Computed values

hybrid DFT (HSE06) gives a Co substitutional on Al (Co_Al) in ordered In0.125Al0.875N (Cm) (ordered alloy, Wyckoff position 4b, coordinated by 4 N at an average distance of 1.89 Å) (remark: this method missed its lab check on levels) a zero-phonon energy for electron capture at a centre of charge 0 of 2.49 eV, a reorganization energy for electron capture by the q = 0 defect of 0.59 eV, an average vibrational quantum for electron capture by a centre of charge 0 of 86 meV, a lower limit of the Huang-Rhys parameter for electron capture at q = 0 of 6.9, a classical energy barrier to non-radiative electron capture by the defect in charge state 0 of 1.51 eV and an Eem (radiative e⁻ capture, initial charge 0) of 1.89 eV. transition-state theory on rev-vdW-DF2//r²SCAN+rVV10 predicts that H2 adsorbed on NiSi(010) without adsorbates, in the Pnma convention that takes b as the shortest axis (10 Pa gas pressure, 1.13 nm² cell) (remark: not checked against measurements; the slab has a lower form) has a log10 θ_mol,eq (fractional, non-reactive) at 250 °C of -8.9. optB88-vdW//rev-vdW-DF2 predicts that the reaction Al(CH3)2* + TaI5* → Al(CH3)2I* + TaI4* on Al-terminated Al3Ta(110) (remark: the same calculation in rev-vdW-DF2 missed its lab check; a lower minimum lies just before the saddle; further bonds break past the saddle; the top lies below the separated reactants or products) has a barrier height from the separately adsorbed reactants of -0.12 eV. B2GP-PLYP-D3(BJ)//ωB97X-D3(BJ) gives the gas-phase dissociative ionization e⁻ + InH(NEtMe) → In(NEtMe)⁺ + H + 2 e⁻ (remark: not checked against measurements) a thermochemical threshold at 0 K of 7.74 eV. r²SCAN+rVV10 predicts that the reaction Si-O + HF → Si-F + H-O of one molecule with one Si-O bond in amorphous-phase SiO2 (at one 1.65 Å bond picked for a low product, with the attacked Si bonded to 4 O, and the leaving O to 2 Si at an angle of 157° to the bond, in the product) (remark: a learned potential made the glass) has a q_Bader(attacked Si) of 3.28 e, a net Bader charge on the departing O of -1.48 e, a Bader charge of the fluorine from the molecule of -0.85 e and a QTAIM charge of the transferred H atom of 0.67 e. ωB97M-V//ωB97X-D3(BJ) predicts that the reaction HfH2Cl2(g) + e⁻ → HfHCl2⁺(g) + H(g) + 2e⁻ (remark: not checked against measurements) has a thermochemical threshold at 0 K of 10.90 eV. r²SCAN+rVV10 gives a slab model of the orthorhombic Pca21 HfO2 (100) surface (free-standing, 6 cation layers) (clean slab at +1.5% equibiaxial strain, polar axis along [001]) (remark: the same calculation in HSE06 missed its lab check; it may have no barrier to the lower form; only metastable; the k-mesh can miss a band edge) an IP (bulk VBM, average of both sides) of 7.94 eV. transition-state theory on rev-vdW-DF2//r²SCAN+rVV10 (no better than guessing on published processes) gives the initial uptake of (tert-butylimido)tris(dimethylamido)tantalum after the inhibitor aniline (100 Pa; a layer with a one-molecule gap in each cell wherever it stays) on bare W(110) versus amorphous Si3N4 with 4.3 NH2 and 4.3 NH per nm² (partial pressure of the precursor: 10 Pa) (remark: this method missed its lab check on sticking probabilities; first steps on ideal surfaces, not a film's selectivity; one patch of a glass that a learned potential made; the slab has a lower form; this approach missed its lab check on selectivity; uptake on W(110) may be too high) a log10 of the uptake rate ratio of W(110) to Si3N4 at 150 °C of 3.4. r²SCAN + T-matrix and Boltzmann transport predicts that a Li substitutional on Al (Li_Al) in corundum (Al2O3) (-2 charge state, 1 × 10²⁰ defects per cm³, excluding scattering by free carriers, isotropic average) (remark: this method missed its lab check on dopants that give free carriers; the defect's scattering is probably a little low) has a phonon thermal conductivity kph at 300 K for a Casimir length of 20 nm of 11.8 W m⁻¹ K⁻¹, a phonon thermal conductivity kph at 300 K for a Casimir length of 100 nm of 19.7 W m⁻¹ K⁻¹ and a phonon thermal conductivity kph at 300 K for a Casimir length of 1000 nm of 29.5 W m⁻¹ K⁻¹. rev-vdW-DF2 predicts that the reaction CH3CHOH* → CH2CHOH* + H* on Rh(111) (remark: not checked against measurements) has a ΔE_rxn (species adsorbed separately) of -0.20 eV. scalar-relativistic CCSD(T) predicts that an isolated pair of neutral Li and Y atoms (lowest electronic state found, relative to the separate atoms) (remark: not checked against measurements) has a pair potential V(r) at r = 0.35 Å of 753.9 eV, a pair potential V(r) at r = 0.4 Å of 548.4 eV, a pair potential V(r) at r = 0.45 Å of 403.2 eV, a pair potential V(r) at r = 0.5 Å of 301.3 eV, a pair potential V(r) at r = 0.6 Å of 176.9 eV and a pair potential V(r) at r = 0.7 Å of 111.2 eV. r²SCAN+rVV10 with HSE06 band edges predicts that a Ti substitutional on B (Ti_B) in hexagonal BN (atoms exchanged with reservoirs of the pure elements) (remark: not converged with the cell's size; not checked against measurements) has a ΔHf (EF = E_VBM + Eg/2) of 2.99 eV and a lowest-formation-energy charge state at midgap of 1 e.